DFT results

crystal & space group & case & measured & functional & CBM effective mass [m₀] \\
\hline
HgZn$_3$S$_4$ & No. 156 & under biaxial strain of +2% in the (0001) plane, other dimensions fixed & - & TASK & 0.23 \\
CsNaBr2 & P4/nmm & -0.75% biaxial strain in the (001) plane & - & optB88-vdW & 0.35 \\
Mg2CdZnTe4 & Pm & - & - & HSE06 & 0.14 \\
TeP$_2$O$_6$F$_2$ & No. 147 & - & - & r²SCAN+rVV10 & 1.13 \\
AgAlSe$_2$O$_8$ & No. 12 & pressure: 6 GPa & - & r2SCAN & 0.47 \\
ZnSe & P63mc & on the lattice of ZnS & unstrained ZnSe (zincblende, F-43m): electron mass 0.14 m_e (300 K) & r2SCAN & 0.15 \\
Be$_2$HgZn$_2$Se$_5$ & No. 160 & ε_[11$\bar{2}$0] = +0.75%, uniaxial & - & PBEsol & 0.11 \\
Mg$_6$S$_2$SeTe$_3$ & No. 156 & - & - & r2SCAN & 0.26 \\
GaAl$_3$P$_3$As & No. 160 & - & - & LDA & 0.33 \\
B$_2$AsP & No. 115 & - & - & PBEsol & 0.33 \\
MgMnSe2 & P-4m2 & - & - & LDA & 1.93 \\
Sr$_3$TaN$_3$ & No. 63 & - & - & r2SCAN & 0.78 \\